First-principles data

When polar Pca2₁ orthorhombic ZrO$_{2}$ (on a (001) polar-phase template at +3% epitaxial strain, each phase in its own minimum-energy orientation) is calculated with r2SCAN+rVV10, the average Bader charge of Zr is 2.69 e and the average Bader charge of O is -1.35 e.